iron aluminum gallium boride (Fe6AlGaB) (P-6)
functional: GGA-PBEsol
formation energy: -0.2 eV per atom

Ta-W-Ru compound Ta3WRu2 (Imma)
functional: r²SCAN
formation energy: -0.4 eV per atom

lithium tin sulfide (Li2SnS3) (Cc)
functional: r²SCAN
formation energy: -1.1 eV per atom

VSn2S5Se (Cm), 2D slab, 1L
functional: rVV10
formation energy: -0.5 eV per atom